DFT results

HfZrO4 (Pc), Al on Hf's site next to Al on Hf's site, polar orthorhombic phase, Hf and Zr in alternate (001) planes, charge -1, spin 1/2, about C1 symmetry, nucleus: Zr with 7 O at 2.05 to 2.35 Å, 3.52 Å from the atom with the most spin; HSE06 (remark: this charge is never the stable one; the isotropic part is numerically unsure by about 3 MHz; the isotropic part lacks core polarization); isotropic ⁹¹Zr hyperfine coupling a 2.95 MHz